First-principles data

| Formula | Symmetry | System | Theory | Remark | Result |
|---|---|---|---|---|---|
| C (carbon) | Fd-3m | In substitutional (In_C) | r²SCAN with HSE06 band edges | not converged with the cell's size; this method missed its lab check on levels | zero phonon line (electron capture at charge 0) 3.46 eV; relaxation energy (electron capture at charge 0) 0.16 eV; mean phonon energy (electron capture at charge 0) 137 meV; lower bound on the Huang Rhys factor (electron capture at charge 0) 1.2; classical barrier to nonradiative capture (electron capture at charge 0) 17.15 eV; emission width at 300 K (electron capture at charge 0) 0.35 eV |
| diamond cubic elemental silicon | - | B interstitial (B_i) | r²SCAN with HSE06 band edges | a lower state may be missing | zero phonon line (hole capture at charge -1) 0.94 eV; relaxation energy (hole capture at charge -1) 0.20 eV; mean phonon energy (hole capture at charge -1) 34 meV; lower bound on the Huang Rhys factor (hole capture at charge -1) 6.0; classical barrier to nonradiative capture (hole capture at charge -1) 0.68 eV; emission width at 300 K (hole capture at charge -1) 0.26 eV |
| zinc-blende ZnSe | F-43m | P interstitial (P_i) | HSE06 | a lower state may be missing; a charge may not be stable; this method missed its lab check on levels | zero phonon line (hole capture at charge 0) 1.34 eV; relaxation energy (hole capture at charge 0) 0.99 eV |
| α-Al2O3 | R-3c | N on O's site | r²SCAN with HSE06 band edges | this method missed its lab check on levels | zero phonon line (electron capture at charge 0) 4.96 eV; relaxation energy (electron capture at charge 0) 1.37 eV; mean phonon energy (electron capture at charge 0) 82 meV; lower bound on the Huang Rhys factor (electron capture at charge 0) 16.8; classical barrier to nonradiative capture (electron capture at charge 0) 2.34 eV; emission width at 300 K (electron capture at charge 0) 0.82 eV |
| HfO2 (hafnium(IV) oxide) | Pca21 | La-on-Hf substitution (La_Hf) | r²SCAN with HSE06 band edges + a polaron self-interaction correction | a charge may not be stable; this method missed its lab check on levels | zero phonon line (electron capture at charge 0) 5.27 eV; relaxation energy (electron capture at charge 0) 1.21 eV; mean phonon energy (electron capture at charge 0) 53 meV; lower bound on the Huang Rhys factor (electron capture at charge 0) 22.8; classical barrier to nonradiative capture (electron capture at charge 0) 3.39 eV; emission width at 300 K (electron capture at charge 0) 0.68 eV |
| ordered Hf0.5Zr0.5O2 | P21 | Ge-on-Zr substitution (Ge_Zr), an ordered alloy | r²SCAN with HSE06 band edges | - | zero phonon line (hole capture at charge -2) 3.52 eV; relaxation energy (hole capture at charge -2) 1.23 eV; mean phonon energy (hole capture at charge -2) 58 meV; lower bound on the Huang Rhys factor (hole capture at charge -2) 21.0; classical barrier to nonradiative capture (hole capture at charge -2) 1.07 eV; emission width at 300 K (hole capture at charge -2) 0.70 eV |
| BN (boron nitride) | F-43m | Ta-on-B substitution (Ta_B) | r²SCAN with HSE06 band edges | - | zero phonon line (electron capture at charge +2) 3.11 eV; relaxation energy (electron capture at charge +2) 0.49 eV; mean phonon energy (electron capture at charge +2) 131 meV; lower bound on the Huang Rhys factor (electron capture at charge +2) 3.7; classical barrier to nonradiative capture (electron capture at charge +2) 3.52 eV; emission width at 300 K (electron capture at charge +2) 0.60 eV |
| GaAl7N8 | Cm | Fe on Ga's site, an ordered alloy | HSE06 | this method missed its lab check on levels | zero phonon line (hole capture at charge -1) 3.29 eV; relaxation energy (hole capture at charge -1) 0.67 eV; mean phonon energy (hole capture at charge -1) 87 meV; lower bound on the Huang Rhys factor (hole capture at charge -1) 7.7; classical barrier to nonradiative capture (hole capture at charge -1) 2.55 eV; emission peak if radiative (hole capture at charge -1) 2.62 eV |
| cubic yttrium sesquioxide | - | Zr-on-Y substitution (Zr_Y), on the 8a site with 6 O neighbours at a mean 2.28 Å | DD-RSH-CAM | a lower state may be missing; this method missed its lab check on levels | zero phonon line (hole capture at charge 0) 6.12 eV; relaxation energy (hole capture at charge 0) 1.26 eV; mean phonon energy (hole capture at charge 0) 59 meV; lower bound on the Huang Rhys factor (hole capture at charge 0) 21.3; classical barrier to nonradiative capture (hole capture at charge 0) 4.66 eV; emission peak if radiative (hole capture at charge 0) 4.86 eV |
| ZnTe (zinc telluride) | F-43m | P-on-Zn substitution (P_Zn) | HSE06 | - | zero phonon line (electron capture at charge +1) 1.18 eV; relaxation energy (electron capture at charge +1) 0.85 eV; mean phonon energy (electron capture at charge +1) 21 meV; lower bound on the Huang Rhys factor (electron capture at charge +1) 41.2; classical barrier to nonradiative capture (electron capture at charge +1) 0.03 eV |
| wurtzite ZnO | P63mc | Nb on Zn's site | r²SCAN with HSE06 band edges + a polaron self-interaction correction | an unsure finite-size correction | zero phonon line (hole capture at charge +2) 1.89 eV; relaxation energy (hole capture at charge +2) 0.95 eV; mean phonon energy (hole capture at charge +2) 70 meV; lower bound on the Huang Rhys factor (hole capture at charge +2) 13.7; classical barrier to nonradiative capture (hole capture at charge +2) 0.23 eV; emission width at 300 K (hole capture at charge +2) 0.65 eV |
| YAl3N4 | Cm | Ni interstitial (Ni_i), an ordered alloy | r²SCAN with HSE06 band edges | a lower state may be missing | zero phonon line (hole capture at charge 0) 1.90 eV; relaxation energy (hole capture at charge 0) 0.61 eV; mean phonon energy (hole capture at charge 0) 59 meV; classical barrier to nonradiative capture (hole capture at charge 0) 0.68 eV; emission width at 300 K (hole capture at charge 0) 0.49 eV |
| beta-trisilicon tetranitride | - | Ta-on-Si substitution (Ta_Si) | HSE06 | this method missed its lab check on levels | zero phonon line (hole capture at charge 0) 3.08 eV; relaxation energy (hole capture at charge 0) 0.74 eV; mean phonon energy (hole capture at charge 0) 103 meV; lower bound on the Huang Rhys factor (hole capture at charge 0) 7.2; classical barrier to nonradiative capture (hole capture at charge 0) 1.84 eV; emission peak if radiative (hole capture at charge 0) 2.33 eV |
| 3C-SiC | F-43m | Fe on Si's site | r²SCAN with HSE06 band edges | this method missed its lab check on levels | zero phonon line (electron capture at charge +1) 1.22 eV; relaxation energy (electron capture at charge +1) 0.24 eV; mean phonon energy (electron capture at charge +1) 83 meV; lower bound on the Huang Rhys factor (electron capture at charge +1) 2.9; classical barrier to nonradiative capture (electron capture at charge +1) 1.01 eV; emission width at 300 K (electron capture at charge +1) 0.34 eV |
| wurtzite AlN | P63mc | Ti on Al's site | DD-RSH-CAM | this method missed its lab check on levels | zero phonon line (hole capture at charge 0) 3.91 eV; relaxation energy (hole capture at charge 0) 0.90 eV; mean phonon energy (hole capture at charge 0) 88 meV; lower bound on the Huang Rhys factor (hole capture at charge 0) 10.2; classical barrier to nonradiative capture (hole capture at charge 0) 2.53 eV; emission peak if radiative (hole capture at charge 0) 3.01 eV |
| ordered Ge0.25Si0.75 | P-4m2 | Co-on-Si substitution (Co_Si), an ordered alloy, on the 1c site with 4 Si neighbours at a mean 2.36 Å | DD-RSH-CAM | this method missed its lab check on levels | zero phonon line (electron capture at charge 0) 0.53 eV; relaxation energy (electron capture at charge 0) 0.10 eV; mean phonon energy (electron capture at charge 0) 29 meV; lower bound on the Huang Rhys factor (electron capture at charge 0) 3.3; classical barrier to nonradiative capture (electron capture at charge 0) 0.47 eV; emission peak if radiative (electron capture at charge 0) 0.43 eV |
| 2H-MoSe2 | P63/mmc | P on Mo's site | r²SCAN+rVV10 with HSE06 band edges | a less sure level; this method missed its lab check on levels | zero phonon line (electron capture at charge 0) 0.88 eV; relaxation energy (electron capture at charge 0) 0.04 eV; emission width at 300 K (electron capture at charge 0) 0.11 eV |
| YAG (Y3Al5O12) | Ia-3d | Zr on Y's site | r²SCAN with HSE06 band edges | this method missed its lab check on levels | zero phonon line (hole capture at charge 0) 4.97 eV; relaxation energy (hole capture at charge 0) 0.95 eV; mean phonon energy (hole capture at charge 0) 73 meV; lower bound on the Huang Rhys factor (hole capture at charge 0) 13.0; classical barrier to nonradiative capture (hole capture at charge 0) 4.26 eV; emission width at 300 K (hole capture at charge 0) 0.66 eV |
| ferroelectric lithium metaniobate | - | Mg interstitial (Mg_i) | DD-RSH-CAM | a lower state may be missing; the guest may have taken a host atom's site; this method missed its lab check on levels | zero phonon line (hole capture at charge +1) 5.24 eV; relaxation energy (hole capture at charge +1) 1.03 eV; mean phonon energy (hole capture at charge +1) 88 meV; lower bound on the Huang Rhys factor (hole capture at charge +1) 11.7; classical barrier to nonradiative capture (hole capture at charge +1) 4.32 eV; emission peak if radiative (hole capture at charge +1) 4.21 eV |
| rutile magnesium difluoride | P42/mnm | O-on-F substitution (O_F) | DD-RSH-CAM | this method missed its lab check on levels | zero phonon line (hole capture at charge -1) 8.96 eV; relaxation energy (hole capture at charge -1) 1.97 eV; mean phonon energy (hole capture at charge -1) 65 meV; lower bound on the Huang Rhys factor (hole capture at charge -1) 30.3; classical barrier to nonradiative capture (hole capture at charge -1) 6.21 eV; emission peak if radiative (hole capture at charge -1) 6.99 eV |
| wurtzite gallium mononitride | - | Ti interstitial (Ti_i) | HSE06 | a lower state may be missing; this method missed its lab check on levels | zero phonon line (hole capture at charge +2) 1.89 eV; relaxation energy (hole capture at charge +2) 0.83 eV; mean phonon energy (hole capture at charge +2) 61 meV; classical barrier to nonradiative capture (hole capture at charge +2) 0.34 eV; emission peak if radiative (hole capture at charge +2) 1.06 eV; emission width at 300 K (hole capture at charge +2) 0.58 eV |
| B-ditantalum pentoxide | - | Mo-on-Ta substitution (Mo_Ta) | DD-RSH-CAM | - | zero phonon line (hole capture at charge 0) 3.25 eV; relaxation energy (hole capture at charge 0) 1.15 eV; mean phonon energy (hole capture at charge 0) 86 meV; lower bound on the Huang Rhys factor (hole capture at charge 0) 13.4; classical barrier to nonradiative capture (hole capture at charge 0) 0.96 eV; emission peak if radiative (hole capture at charge 0) 2.10 eV |
| ZnInGaO4 (IGZO) | R3m | Ba-on-In substitution (Ba_In) | r²SCAN with HSE06 band edges | this method missed its lab check on levels | zero phonon line (electron capture at charge 0) 2.28 eV; relaxation energy (electron capture at charge 0) 0.76 eV; mean phonon energy (electron capture at charge 0) 43 meV; lower bound on the Huang Rhys factor (electron capture at charge 0) 17.6; classical barrier to nonradiative capture (electron capture at charge 0) 0.77 eV; emission width at 300 K (electron capture at charge 0) 0.51 eV |
| zinc-blende indium monophosphide | - | B interstitial (B_i) | r²SCAN+rVV10 with HSE06 band edges | a lower state may be missing | zero phonon line (electron capture at charge +3) 0.88 eV |